Calculated properties

Compound & Symmetry & Case & Functional & Remark & Result \\
\hline
InGaZnO$_4$ & #10 & Va$_{\mathrm{Ga}}$ center, modeled as an ordered alloy & DFT-r2SCAN & the host may rearrange around v_Ga(0); v_Ga can rearrange into a lower defect & transition level above valence band (0/-3) 0.66 eV \\
LaBiCu$_2$O$_2$S$_2$ & #99 & Va$_{\mathrm{Cu}}$ center & DFT-HSE06 & - & transition level above valence band (0/-1) 0.02 eV; transition level below conduction band (0/-1) 1.40 eV \\
h-BN & #194 & B$_{\mathrm{N}}$-B$_{\mathrm{N}}$ & PBE0 & - & transition level above valence band (+1/0) 1.16 eV; transition level above valence band (0/-1) 4.26 eV; transition level above valence band (-1/-2) 5.34 eV \\
Ba$_3$ZnPtO$_6$ & #167 & Zn$_{\mathrm{Pt}}$ center & r2SCAN with HSE06 band edges & further charges may be stable & transition level above valence band (-1/-2) 1.13 eV; transition level below conduction band (-1/-2) 3.18 eV \\